| Crystal | Symmetry | Case | Functional | Remark | Energy of formation [eV/atom] | experimental value |
|---|---|---|---|---|---|---|
| hexagonal Ir3NdB2 | P6/mmm | - | DFT-PBEsol | - | -0.66 | - |
| monoclinic AlGa5Sb6 | Pm | - | DFT (LDA) | doubtful: it includes the strain energy of another functional's geometry | -0.14 | - |
| rhombohedral ordered Hf0.5Ti0.5Ge | R-3m | - | DFT-PBEsol | doubtful: it includes the strain energy of another functional's geometry | -0.57 | - |
| orthorhombic VFeO4 | Cmmm | - | DFT-PBE | not the ground state | -1.78 | VFeO4 (P-1): formation enthalpy -277.72 kcal/mol (298 K) |
| hexagonal AlScY2O6 | P-6m2 | - | DFT-PBEsol | - | -3.46 | - |
| cubic TaPb2ScO6 | - | - | DFT (LDA) | - | -2.73 | - |
| cubic NbZrCaBaO6 | F-43m | - | DFT-PBEsol | - | -3.07 | - |
| Ba3In2O3Se3 | Imm2 | - | LAK | doubtful: it includes the strain energy of another functional's geometry | -1.84 | - |
| trigonal HgSbSe2 | P3m1 | - | AM05 | - | 0.02 | - |
| cubic ordered LiMg0.5Cd0.5 | Fm-3m | - | DFT-PBEsol | - | -0.20 | - |
| orthorhombic Ag3K3P2 | Pmmm | - | SevenNet-0 (machine-learned potential) | - | 0.09 | - |
| RuO2 | - | two-dimensional (2D) nanosheet | DFT-PBEsol | - | -0.79 | - |
| Ba2SnPbO6 | I4/m | - | DFT-PBEsol | - | -2.04 | - |
| cubic Ru2Zn3 | P4132 | - | SevenNet-l3i5 (machine-learned potential) | - | -0.09 | - |
| cubic SnAg2Au | Fm-3m | - | DFT-PBEsol | - | -0.01 | - |
| ZrTaW2N4 | R-3m | - | SCAN | doubtful: it includes the strain energy of another functional's geometry | -0.56 | - |
| tetragonal VTiCa2O6 | P4/mmm | - | DFT (LDA) | doubtful: it includes the strain energy of another functional's geometry | -3.51 | - |
| hexagonal SnCo2Au | P-6m2 | spin-polarized, FM | DFT (LDA) | doubtful: it includes the strain energy of another functional's geometry | 0.29 | - |
| rhombohedral ordered AlP0.5Sb0.5 | R3m | - | DFT-PBEsol | - | -0.27 | - |
| rhombohedral InScO3 | R3c | - | DFT-PBEsol | - | -2.59 | - |
| orthorhombic Ru2SrBaO6 | Imm2 | - | WC | doubtful: it includes the strain energy of another functional's geometry | -2.06 | - |
| tetragonal ZrHfBa2As4 | P4mm | - | MACE-MPA-0 (machine-learned potential) | - | -0.97 | - |
| MnFe2Pd4Ni5 | Pmm2 | - | SevenNet-l3i5 (machine-learned potential) | - | -0.06 | - |
| hexagonal Ba3SeTe2 | P-6m2 | P-6m2-type order, 19% pairs of dissimilar atoms | DFT-PBE | doubtful: it includes the strain energy of another functional's geometry | -1.81 | - |
| trigonal SbAlPAs | P3m1 | - | PET-MAD-S 1.6+D3(BJ) (machine-learned potential) | - | -0.13 | - |
| AgCd2AlO4 | P2/m | - | DFT-PBEsol | - | -1.34 | - |
| orthorhombic Ni3Pt3Co2 | Pmmm | - | DFT-PBE | doubtful: it includes the strain energy of another functional's geometry | -0.05 | - |
| WVS3Te | P3m1 | - | DFT-PBEsol | doubtful: it includes the strain energy of another functional's geometry | -0.68 | - |
| monoclinic TiBaF6 | P2/m | - | DFT (r2SCAN) | - | -3.48 | - |
| PbRu3O8 | Cmmm | - | DFT (r2SCAN) | doubtful: it includes the strain energy of another functional's geometry | -1.12 | - |
| matlockite (PbFCl) | - | - | MS2 | doubtful: it includes the strain energy of another functional's geometry | -1.73 | formation enthalpy -534.7 kJ/mol, or -1.847 eV/atom (298 K) |
| MnP-type MoAs | - | - | DFT-PBEsol | doubtful: it includes the strain energy of another functional's geometry | -0.28 | - |